DD-PBE0 run on Cl on O's site in amorphous In-Zn oxide (In:Zn = 1:5), at an O site originally bonded to Zn at 1.94 Å, Zn at 1.94 Å, Zn at 2.03 Å, Zn at 2.14 Å (remark: a learned potential made the glass; not checked against measurements; one site in one model; includes a lasting rearrangement of the glass) finished: ΔE for filling V_O with ½Cl2 (q = +2 → +1, EF = E_CBM, negative if favorable) = -2.20 eV